First-principles data

Formula & Symmetry & Case & Functional & Remark & Result \\
\hline
SiGe (F-43m) with Bi on 1.56% of the Si sites (3.7×10²⁰ cm⁻³) & - & ordered alloy, periodic array of neutral dopants, at the undoped r2SCAN lattice, no spin-orbit coupling & HSE06 on r²SCAN geometries & this method missed its lab check & theoretical doping-induced band gap change between the host-like band edges -0.040 eV \\
gaseous WO(OMe) & - & name: methoxooxotungsten & PBE0-D3(BJ)//ωB97X-D3(BJ) & the doublet is spin-contaminated, so the true gap may differ much & electronic spin-state splitting E$_{doublet}$ − E$_{quartet}$ 0.44 eV \\
Si(100)-(2×1):Cl with one Cl on each dimer atom & - & etch step (*Si)2GeCl2 + Cl2(g) → (*Si)GeCl3 + *SiCl (Cl2 breaking the Ge-Si back bond; once the site has reacted with 1 Cl2; Ge in place of the reacting Si atom), surface unit cell of 1.18 nm² & HSE06-D3(BJ)//r²SCAN+rVV10 with a ωB97M-V cluster correction & not checked against measurements; includes the strain of a crowded layer & adsorption energy of the unreacted molecule (negative = exothermic) -0.17 eV; energy change from the separated reactants to the product -2.37 eV \\
cubic aluminum (Al) & Fm$\bar{3}$m & pair of substitutional tantalum (replacing aluminum) and interstitial oxygen atoms, 108-site supercell, pair separation 3.49 Å, 2 common host neighbors, O coordinated by 4 Al & PBEsol on rescaled r²SCAN geometries & not checked against measurements; takes r2SCAN's k-mesh correction, which is too large for this functional; the interaction reaches far, so further shells and periodic images may matter; may not be converged with the k-mesh & pair binding energy (positive when binding is favorable) -0.013 eV \\